Nb5Mn4Co (space group P4/mmm) | DFT-PBEsol | E_f: -0.1 eV per atom
orthorhombic Mg3PbH2 (space group Cmcm) | DFT-r2SCAN | E_f: -0.2 eV per atom
tetragonal Ti6CoPt (space group I4/mmm) | HSE03 | DOS near EF (about ±0.2 eV): 0.916 states/eV per atom
CuZn2AlTe4 (space group Ama2) | SevenNet-0 (machine-learned potential) | GH: 16.27 GPa | VRH Young's modulus: 43.76 GPa | maximum zone-centre vibrational frequency of the computational cell: 296.0 1/cm | ΔE relative to the I-42m configuration: 11.45 meV per atom | Poisson's ratio (Hill): 0.345 | longitudinal wave velocity of the polycrystalline aggregate: 3.607 km s⁻¹